Calculated properties

With r2SCAN meta-GGA, we obtain for iodine-doped In2O3 (Ia-3) with [I_O] = 1.9×10²¹ cm⁻³ (4.17% of that sublattice) (neutral dopants in a periodic supercell, undoped r2SCAN lattice parameters, without SOC) (remark: not checked against measurements) a number of free electrons donated by each dopant atom of 1.
Calculations on Y on Au's site in AuAl2 (Fm-3m) (rich limits set by the pure elements or spontaneous vacancies, ignoring other compounds) with RPBE on r²SCAN geometries (remark: not checked against measurements) yield a solution energy of Y under Au-rich conditions, relative to bulk Y of 2.96 eV and a solution energy of Y under Al-rich conditions, relative to bulk Y of 1.71 eV.
With DD-PBE0 on HSE06 geometries, we obtain for the (Y_Al–Zn_Al) defect complex in aluminium nitride (charge +1, spin 1, about C1 symmetry, nucleus: Zn with 4 N at 1.93 to 2.19 Å, part of the defect, 1.96 Å from the atom with the most spin) a ⁶⁷Zn electric quadrupole coupling e²qQ/h of 41.4 MHz and a net spin within the atom's Voronoi cell of 0.071 electrons.
Calculations on the etch step (*NH)2(*O)SiF + HF(g) + NH3(g) → (*NH)2SiF2 + *OH + NH3(g) (HF breaking the Si-O back bond, with NH3 as the proton's relay; NH in place of two of the site's O neighbours) on low-cristobalite SiO2(101) carrying 4.9 single silanol (≡Si–OH) sites per nm² (1.63 nm² surface cell) with HSE06-D3(BJ)//r²SCAN+rVV10 with a ωB97M-V cluster correction (remark: r2SCAN+rVV10 missed its lab check on barriers; a higher saddle may lie on the way; the products lie above the transition state; the saddle covers only a later part of the step) yield an E(TS) − E(separated reactants) of -0.36 eV.
Calculations on the (Nb_Hf–Si_Hf) defect complex in monoclinic hafnium(IV) oxide (μ_tot(q = 0) = 1 μB, μ_tot(q = -1) = 2 μB, q = 0 in a metastable atomic configuration) with DD-r²SCAN (remark: such barriers missed their lab check, and real ones can be far lower) yield a ΔE_b for e⁻ capture (Marcus), initial charge state 0 of 0.24 eV.
With TASK on r²SCAN geometries, we obtain for Ta-doped InGaZnO4 (R3m, 6.25% of Zn sites, 7.7×10²⁰ cm⁻³) (gallium and zinc occupying different crystal layers, neutral dopant superlattice, r2SCAN cell parameters of the undoped host, site symmetry m (C_s), SOC excluded) (remark: the same calculation in HSE06 missed its lab check) an electron optical mass parallel to c for the rigid-band host at equal carrier concentration of 1.03 mₑ and an optical effective mass perpendicular to the c axis (undoped host, rigid bands, same electron concentration) of 0.506 mₑ.
With harmonic transition-state theory on optB88-vdW//rev-vdW-DF2, we obtain for the surface reaction cyclo[CH(SiH2)CHCHCHCH]* → (C5H5)* + SiH2* over the Si-terminated (110) plane of Mo5Si3 (remark: the same calculation in rev-vdW-DF2 missed its lab check on barriers) a log10(k_1/s⁻¹), forward step, T = 200 °C of 3.1, a log10(k_1/s⁻¹), forward step, T = 300 °C of 5.0, a log10(k_1/s⁻¹), forward step, T = 400 °C of 6.3 and a log10 k_b (s⁻¹ per site, unit coverages) at 300 °C of 8.3.
Calculations on the band of the antisymmetric deformation of SiH3 bonded to O (mixed with the umbrella of SiH3 bonded to O; Si-O stretch of O bonded to Ga and Si; the higher in wavenumber of 2 such; one mode per cell) at the reacting site before the step O-SiH3* + H2O → O-SiH2(OH)* + H2 (earlier: SiH3(NiPr2) binds at O-H and loses NiPr2 as HNiPr2) on OH-terminated amorphous InGaZnO4 (6.9 OH nm⁻²) (cell area 1.2 nm²) with DFT (PBEsol) (remark: not checked against measurements; one small patch, and a learned potential made the glass) yield an IR band intensity per simulation cell (electric field along the surface normal) of 8.3 km/mol.
With transition-state theory on r²SCAN+rVV10, we obtain for Sb/MgO(100) (single adatom, bare surface) (remark: this method missed its lab check on barriers; the search for paths was incomplete; assumes that the spin changes freely along the path; the prefactor is assumed, and may be tenfold off) a site-to-site jump frequency per path along the easiest direction at 25 °C of 3.5e+06 s⁻¹, a site-to-site jump frequency per path along the easiest direction at 100 °C of 7.8e+07 s⁻¹, a site-to-site jump frequency per path along the easiest direction at 250 °C of 3e+09 s⁻¹ and a site-to-site jump frequency per path along the easiest direction at 400 °C of 2.4e+10 s⁻¹.
With TASK on r²SCAN geometries, we obtain for Zn2SnO4 (P4122) with Sb on 3.12% of the Zn sites (7.7×10²⁰ cm⁻³) (periodic array of neutral dopants, site beside 4 O, at the undoped r2SCAN lattice, site symmetry 2, no spin-orbit coupling) (remark: the same calculation in HSE06 missed its lab check) a theoretical electron-induced band gap change in the pristine host (jellium model, equal carrier density) of -0.028 eV, an optical bandgap increase of the undoped host with as many excess electrons in a homogeneous neutralizing background of 0.858 eV, an electron effective mass from the plasma frequency (undoped host in jellium, same n) of 0.414 mₑ and an unscreened plasma energy ħω_p of the undoped host at the same electron density in jellium of 1.60 eV.
Calculations on the (B_Ga–Zn_Ga) defect complex in gallium monoarsenide (charge -1, Cs symmetry, local vibrational mode: the 2nd highest of 3) with HSE06 at r²SCAN's lattice yield a harmonic mode frequency ω (64-site supercell, Brillouin zone sampled at one point) of 520 1/cm.
Calculations on an O atom (bonded to 3 In and 1 Ga at 1.97 to 2.26 Å) in amorphous oxide of In and Ga in the atomic ratio 3:1 (no defects, quench #5) with LAK on r²SCAN geometries (remark: such values missed their lab check; a learned potential made the glass) yield a ¹⁷O quadrupolar coupling constant C_Q of 1.72 MHz.
Calculations on HCHO* → HCO* + H* on Ru(0001) precovered with 2.9 PF3/nm² (surface cell area 1.02 nm²) with RPBE//rev-vdW-DF2 (remark: not checked against measurements) yield a reaction energy with each species adsorbed separately of -0.33 eV.
Calculations on a shorted capacitor of wurtzite Al0.67Sc0.33N (0001) between Pt(111) electrodes (8 cation planes thick, ordered alloy with zigzag chains of the rarer cation, fcc Pt strained to fit the film, abrupt single-domain model, with 1 N removed and 1 O added for each outermost cation at its top interface, at the top electrode) with spin-polarized r²SCAN+rVV10 on geometries relaxed without spin (remark: the same calculation in r2SCAN+rVV10 missed its lab check; a band edge is near the Fermi level in r2SCAN+rVV10, so carriers may spill into the film; includes any change in the interface's bonding) yield a change in electron Schottky barrier height on polarization reversal (P away from minus toward the electrode) of 1.89 eV.
Calculations on the etch step *ZrCl + *O + HCl(g) → *ZrCl-Cl + *O-H, where Cl is shared with Zr (HCl splitting its H-Cl bond; once the site has reacted with 1 HCl) on unmodified (-111) face of monoclinic-phase ZrO2 (1.33 nm² surface cell) with HSE06-D3(BJ)//r²SCAN+rVV10 (remark: not checked against measurements; a barrierless path may exist; a higher saddle may lie on the way; no saddle was found) yield a forward activation energy, relative to the initial state (IS) of 0.37 eV.
With HSE06 hybrid DFT, we obtain for the (Zn_Si–Zn_Si) defect complex in elemental silicon (N↑ − N↓ equivalent to 2 μB at q = 0 and 1 μB at q = -1) (remark: the spin is unsure; from an extrapolated curve; such barriers missed their lab check, and real ones can be far lower) a classical hole trapping barrier from configuration-coordinate potential energy curves, defect charge -1 before capture of 0.30 eV.
With RPBE//r²SCAN+rVV10, we obtain for the reaction H(g) + SiH3* → SiH2* + H2(g) (abstraction by a radical) at a surface C atom on diamond (110) face with all other surface sites capped by H atoms (with an H-terminated C neighbour, 1.07 nm² supercell) (remark: r2SCAN+rVV10 missed its lab check on barriers; no saddle was found) an overall barrier height, largest energy difference between any state and a later, higher one, counting desorption of 0.06 eV.
With HISS, we obtain for the (Cd_Ga–V_Ga) defect complex in gallium mononitride (N↑ − N↓ equivalent to 3 μB at q = -1 and 2 μB at q = -2) (remark: the spin is unsure; the pair isn't bound at some charges) a configuration coordinate displacement ΔQ for the -1/-2 transition of 1.82 amu^½ Å and a maximum atomic displacement between charge states -1 and -2 of 0.11 Å.
Calculations on an In atom (bonded to 6 O at 2.04 to 2.33 Å) in a-InGaZnO (In:Ga:Zn = 2:1:2) (no defects, quench #5) with LAK on r²SCAN geometries (remark: such values missed their lab check, which had only other elements; a learned potential made the glass) yield a quadrupole coupling constant C_Q of ¹¹⁵In of 168 MHz.
Calculations on Si–P rupture in Si(OH)3–PH2 by OH⁻ in aqueous medium (cluster model, Si:P) (microsolvated by 3 extra waters, 1 mol/L etchant, associative route) with r²SCAN-D4/SMD//B3LYP-D4 (remark: this method missed its lab check) yield a Gibbs free energy of the reactant complex relative to the separated reactants at 25 °C of -19.2 kJ/mol, a ΔG at 25 °C from the separated reactants to the first transition state (Si–O bond formation with hydrogen transfer) of 36.2 kJ/mol, a free energy of intermediate 1 (adduct) at 25 °C with respect to the separated reactants of 11.1 kJ/mol, a Gibbs energy of the 2nd intermediate with respect to the infinitely separated reactants at 25 °C (bond ruptured, new group attached to the centre) of -41.6 kJ/mol, a Gibbs free energy of TS3 (H transfer) relative to the separated reactants at 25 °C of -39.7 kJ/mol and a Gibbs energy ΔG of the post-reactive complex relative to the reactants at infinite separation (25 °C) of -90.2 kJ/mol.
Calculations on GB diffusion of F in fcc Ir, Σ9 (221)[1-10] symmetric tilt boundary with r2SCAN meta-GGA (remark: this method missed its lab check) yield a Q ∥ [1-10] (incl. any defect formation) of 1.39 eV, a Q ∥ [11-4] (incl. any defect formation) of 3.37 eV, a change in diffusion activation energy from bulk to boundary (direction of lowest activation energy) of -1.55 eV and an activation enthalpy of s·δ·D_gb relative to volume diffusion, lowest-energy direction of -3.33 eV.
Calculations on a Ga atom (bonded to 1 O at 2.26 Å and 2 As at 2.58 to 2.65 Å; 0.0 Å from the defect's centre; 0.2 Å into the GaAs from the interface) at a Ga dangling bond (backed by two As and one O) (charge -1; 0.2 Å into the GaAs from the interface) in a stack of Al2O3 on GaAs(001) with Ga termination with PBEsol ΔSCF on HSE06 geometries (remark: atoms' shifts narrowly missed their lab check; one small model of the interface; includes a wider rearrangement of the stack) yield a Ga 2p core-level shift (CLS) referenced to the same atom in the defect-free cell of -0.61 eV, an initial-state component of the Ga 2p CLS vs. the same atom in the defect-free cell of -0.70 eV and a core-hole screening contribution to the Ga 2p shift with respect to the same atom in the absence of the defect of 0.09 eV.
Calculations on SiH3 adsorbed on the Si-terminated (011) surface of MnP-type RhSi (axes b < a < c) with 12.6 Si per nm² adsorbed beforehand (surface cell area 1.58 nm²) with rev-vdW-DF2 (remark: this method missed its lab check on clean surfaces; the search may have missed a lower arrangement of the layer) yield an energy of formation from SiH4(g) and H2(g) of -0.66 eV.
Calculations on the oxidation of the Si–H bond in the silicon cluster model Si(SiH3)3–H by HO2⁻ in aqueous solution (+6 explicit H2O, 1 M etchant, 1-step oxidation) with ωB97M-V/SMD//B3LYP-D4 (remark: this method missed its lab check) yield a Gibbs free energy of the reactant complex relative to the separated reactants at 25 °C of 15.2 kJ/mol and a Gibbs energy ΔG of the post-reactive complex relative to the reactants at infinite separation (25 °C) of -399.8 kJ/mol.